Calculations on In2Ga2AlAs5 in R3m (R3m order with 14% unlike pairs) with revPBE+D3(BJ) (remark: doubtful: it includes the strain energy of another functional's geometry) yield an energy relative to the R3m ordering with 43% unlike pairs of -0.949 meV/atom.